compound  space group  case  method  remark  energy of the lowest plasmon for the best-conducting or the mean polarisation [eV]
Sn₄As₃  R-3m  -  r2SCAN, for the best-conducting or the mean polarisation  above a zero of ε1 at 0.79 eV that is too damped to count  15.62
KBaSr2Bi4O12  P1  -  r2SCAN, for the best-conducting or the mean polarisation  -  0.58
Li₄MgZr₁₅N₂₀  Pm  -  r2SCAN, for the best-conducting or the mean polarisation  -  1.90
Sr₃LaCo₂H₁₂  Pn-3m  wavelength: 555, thickness: 200  r2SCAN, for the best-conducting or the mean polarisation  above a zero of ε1 at 0.92 eV that is too damped to count  11.63
KWO₃  Pm-3m  -  r2SCAN, for the best-conducting or the mean polarisation  -  2.47
Sr2CaGa8  Immm  wavelength: 633, thickness: 10  r2SCAN, for the best-conducting or the mean polarisation  above a zero of ε1 at 1.29 eV that is too damped to count  12.84
YZrTe2  R-3m  -  r2SCAN, for the best-conducting or the mean polarisation  above a zero of ε1 at 0.43 eV that is too damped to count  16.57
Ta₂As  Pnnm  -  r2SCAN+rVV10, for the best-conducting or the mean polarisation  above a zero of ε1 at 1.84 eV that is too damped to count  21.72
Ca₃LaY₂Se₂S₃I₂  R3m  -  r2SCAN+rVV10, for the best-conducting or the mean polarisation  -  1.80
LaIrAs  I4₁md  -  r2SCAN, for the best-conducting or the mean polarisation  above a zero of ε1 at 0.79 eV that is too damped to count  14.36
Sc3Si5  P-62m  -  r2SCAN, for the best-conducting or the mean polarisation  above a zero of ε1 at 0.44 eV that is too damped to count  17.21
Bi₇Te  P-3m1  -  r2SCAN+rVV10, for the best-conducting or the mean polarisation  -  14.13
Ba4RuSi  P4/nmm  wavelength: 633, thickness: 10  r2SCAN, for the best-conducting or the mean polarisation  above a zero of ε1 at 0.18 eV that is too damped to count  6.03
CaTi₂O₄  Cmcm  -  r2SCAN, for the best-conducting or the mean polarisation  -  2.22
Sr₃YO₄  I4/mmm  -  r2SCAN, for the best-conducting or the mean polarisation  -  2.13
ordered In₂.₅Ga₀.₅O₄  F-43m  -  r2SCAN+rVV10, for the best-conducting or the mean polarisation  -  1.86
Ca₂ZrN₂  R-3m  -  r2SCAN+rVV10, for the best-conducting or the mean polarisation  -  2.17
β-LiPb  Pm-3m  -  r2SCAN, for the best-conducting or the mean polarisation  above a zero of ε1 at 4.28 eV that is too damped to count  12.71
Sr₇Bi₂F₁₀  I4/mmm  -  r2SCAN, for the best-conducting or the mean polarisation  -  2.28
LiCu₂ZnTe₄  I-42m  -  r2SCAN+rVV10, for the best-conducting or the mean polarisation  -  2.17
LuPtSn  F-43m  -  r2SCAN, for the best-conducting or the mean polarisation  above a zero of ε1 at 1.60 eV that is too damped to count  14.06
epsilon-Ti₂N  P4₂/mnm  -  r2SCAN, for the best-conducting or the mean polarisation  above a zero of ε1 at 1.48 eV that is too damped to count  9.32
ScO  Fm-3m  -  r2SCAN, for the best-conducting or the mean polarisation  -  4.16
Zr₂TiS₃Cl₃  Pmmn  wavelength: 633, thickness: 10  r2SCAN+rVV10, for the best-conducting or the mean polarisation  -  2.14